First-principles data

Al4(P2S6)3 (C2), neutral Al vacancy, site 2a at 0 0 0, Al-rich / r2SCAN+rVV10 / unrelaxed defect formation energy 6.59 eV / change in net magnetic moment 1 μB
ZnInAlO4 (zinc indium aluminum oxide) (Cmcm), neutral V(Zn), under zinc-rich conditions / DFT (r2SCAN) / unrelaxed defect formation energy 6.61 eV / change in net magnetic moment 2 μB
CH3CsN2O (P2_12_12_1), neutral V(N), 4a site (0.22, 0.69, 0.92), N-rich conditions / r2SCAN+rVV10 / unrelaxed defect formation energy 4.72 eV / change in net magnetic moment 1 μB
Na4B2O5 (C2/c), neutral V(O), 4e (0, 0.43, 0.25), O-rich environment / DFT (r2SCAN) / unrelaxed defect formation energy 6.85 eV / change in net magnetic moment 0.0 μB
Ca2Si5N8 (Cc), neutral N vacancy, site 4a at 0.49 0.14 0.93, N-rich / DFT (r2SCAN) / unrelaxed defect formation energy 5.22 eV / change in net magnetic moment 1 μB
orthorhombic MgSiN2 (Pna21), neutral N vacancy, site 4a at 0.05 0.6 0.36, N-rich / DFT (r2SCAN) / unrelaxed defect formation energy 6.06 eV / change in net magnetic moment 1 μB
BaYCuS3 (barium yttrium copper sulfide) (Cmcm), neutral V(Ba), under barium-rich conditions / DFT (r2SCAN) / unrelaxed defect formation energy 6.53 eV / change in net magnetic moment 0.0 μB
BaFe2OS2 (Pmmn), neutral V(S), under sulfur-rich conditions / DFT (r2SCAN) / unrelaxed defect formation energy 4.06 eV / change in net magnetic moment 0.0 μB